Calculations on AlAg (P4/mmm) with DFT-PBEsol yield a near-Fermi-level density of states (DOS, window half-width ≈ 0.2 eV) of 0.367 states/eV per atom.